Q: What does DFT (r2SCAN) give for WHf2CaO8 (Cmmm, orthorhombic)?
A: The strongest infrared line is 208 cm-1, the strongest infrared line's intensity is 2910 km/mol, the total infrared intensity is 17706 km/mol and the highest polar longitudinal frequency is 811 cm-1.

Task: estimate the HSE06 + SOC result for InCuSiTe4 (I-4, tetragonal).
Answer: undoped Seebeck coefficient (a, 900 K) -199 μV/K and undoped Seebeck coefficient (c, 900 K) 127 μV/K